Simulation summary

amorphous SiO2 with a surface OH density of 4.1 nm⁻², reaction O-H* + SiMe(OMe)3 → O-SiMe(OMe)2* + MeOH (first ligand exchange), 1.45 nm² supercell / r2SCAN+rVV10 (remark: one patch of a glass that a learned potential made; charges from the smooth valence density) / Bader charge on the reacting H atom in the transition state: 0.68 e / Bader charge on the reacting Si atom in the transition state: 3.09 e